Computed values

rev-vdW-DF2 predicts that the (11-20) ordered InP0.5As0.5 surface (space group No. 160) (10.6 Å thick) has an ionisation energy of 5.15 eV.